{"compound": "initially clean TiN(100) with 22.4 O atoms added per nm²", "system": "recoil ejection of Ti from the surface, T = 0 K, cell area A = 0.71 nm², E_recoil = 14.77 eV, outward and ⊥ surface, Ti bound to 5 substrate O atoms, height −2.15 Å relative to the topmost atom, single trajectory", "method": "r2SCAN molecular dynamics", "spin moment inside the atomic spheres of the titanium at 7.18 fs [μ_B]": 0.00, "spin moment inside the atomic spheres of the titanium at 15.03 fs [μ_B]": 0.85, "spin moment inside the atomic spheres of the titanium at 22 fs [μ_B]": 1.33, "spin moment inside the atomic spheres of the titanium at 31.2 fs [μ_B]": 1.71, "spin moment inside the atomic spheres of the titanium at 41.99 fs [μ_B]": 1.87, "spin moment inside the atomic spheres of the titanium at 53.05 fs [μ_B]": 2.10}